DFT results

According to DFT-r2SCAN, tetragonal intermetallic V$_{4}$W$_{5}$Mo (space group P4/mmm, tetragonal) has a nearest neighbours (V–W) of 2.66 Å and a nearest neighbours (W–Mo) of 2.70 Å. At the r2SCAN+U level, NiIrO4 (space group Cmmm) shows a bulk over shear modulus of 2.20, a longitudinal sound speed of 6.04 km/s, a transverse sound speed of 3.22 km/s, a mean sound speed of 3.59 km/s, a Debye temperature of 491 K and a minimum lattice thermal conductivity of 1.5 W/(m K). At the DFT-r2SCAN level, tetragonal intermetallic V$_{4}$MnFe$_{3}$ (space group P4/mmm, tetragonal) shows a states at the Fermi level per eV per atom of its element (V 3d) of 0.56, a states at the Fermi level per eV per atom of its element (Mn 3d) of 0.28 and a states at the Fermi level per eV per atom of its element (Fe 3d) of 0.34. According to r2SCAN+U, triclinic iron oxide Fe$_{21}$O$_{23}$ (space group P1, triclinic) has a formation energy of -1.47 eV/atom. At the DFT-r2SCAN level, monoclinic lutetium technetium oxide Lu$_{5}$Tc$_{2}$O$_{12}$ (space group C2/m, monoclinic) shows a theoretical least direct gap of 0.34 eV. At the DFT-r2SCAN level, tetragonal intermetallic NiPt$_{2}$ (space group I4$_{1}$/amd, tetragonal) shows a magnetisation of 0.45 T and a spin polarisation at Fermi level of -50 %. According to DFT-r2SCAN, cubic intermetallic Sr$_{2}$ZnIn (space group Fm$\bar{3}$m, cubic) has a reflectance (450 nm) of 68 %, a reflectance (550 nm) of 60 %, a reflectance (633 nm) of 55 % and a reflectance (650 nm) of 55 %. According to DFT-r2SCAN, monoclinic intermetallic Mg$_{8}$Ni$_{2}$In (space group C2/m, monoclinic) has a mean Bader basin volume (Mg) of 8.0 Å³, a mean Bader basin volume (Ni) of 47.2 Å³ and a mean Bader basin volume (In) of 50.0 Å³. According to r2SCAN+rVV10, 121Sb Mössbauer spectroscopy of alpha-Sb$_{5}$O$_{7}$I has a mean isomer shift against InSb of -3.87 mm/s. At the DFT-r2SCAN level, YNi4P2 (space group R-3m) shows a unscreened plasma energy of free electrons of 4.55 eV, a least unscreened plasma energy over polarisations of 2.55 eV, a lowest plasmon of 18.68 eV, a plasmonic quality −ε1/ε2 at 633 nm of 0.18, a sunlight absorbed by an opaque piece of 42 % and a daylight through a 10 nm film of 37 %. According to DFT-r2SCAN, tetragonal intermetallic Ti$_{3}$Pd$_{12}$Zn (space group P4/mmm, tetragonal) has a mean Bader basin volume (Ti) of 9.5 Å³, a mean Bader basin volume (Pd) of 16.3 Å³ and a mean Bader basin volume (Zn) of 11.7 Å³. At the DFT-r2SCAN level, HfZrSnC (space group P-6m2) shows a shear modulus of 90.1 GPa, a Young's modulus of 223 GPa, a Poisson ratio of 0.24, a density of 9.39 g/cm³, a hydrostatic bulk modulus of 142 GPa and a universal anisotropy index of 0.07. At the DFT-r2SCAN level, tetragonal Ca$_{2}$MgAsN (space group P4/mmm, tetragonal) shows a mean Bader basin volume (Ca) of 13.2 Å³, a mean Bader basin volume (Mg) of 7.0 Å³, a mean Bader basin volume (As) of 42.2 Å³ and a mean Bader basin volume (N) of 20.1 Å³. According to DFT-r2SCAN, monoclinic Sr$_{2}$Al$_{2}$GeO$_{7}$ (space group P2$_{1}$, monoclinic) has a mean Bader basin volume (Sr) of 17.1 Å³, a mean Bader basin volume (Al) of 3.5 Å³, a mean Bader basin volume (Ge) of 8.0 Å³ and a mean Bader basin volume (O) of 16.9 Å³. At the DFT-r2SCAN level, orthorhombic intermetallic La$_{3}$MgCu$_{3}$ (space group Cmcm, orthorhombic) shows an interband ε2 (0.5 eV) of 85, an interband ε2 (0.75 eV) of 59, an interband ε2 (1 eV) of 50, an interband ε2 (1.25 eV) of 39, an interband ε2 (1.5 eV) of 27 and an interband ε2 (2 eV) of 16. At the DFT-r2SCAN level, cubic ErNi₄Au (space group F-43m) shows an electrons per atom (filled shells, Er 5d) of 2.5, a band centre from the Fermi level (filled shells, Er 5d) of -2.81 eV, an electrons per atom (filled shells, Ni 3d) of 8.9, a band centre from the Fermi level (filled shells, Ni 3d) of -1.62 eV, an electrons per atom (filled shells, Au 5d) of 9.6 and a band centre from the Fermi level (filled shells, Au 5d) of -4.73 eV.